DFT results

r2SCAN gives an O atom (neighbours Ga at 1.90 Å (which has 4 O), Zn at 1.94 Å (4 O), Ga at 2.06 Å (5 O), In at 2.41 Å (5 O)) in amorphous mixed oxide of indium, gallium and zinc in the atomic proportions 1:1:2 (pristine structure from quench run 8) (remark: not checked against measurements; a learned potential made the glass) an initial-state contribution to the O 1s binding energy shift from the average over O atoms in the defect-free film of 0.14 eV.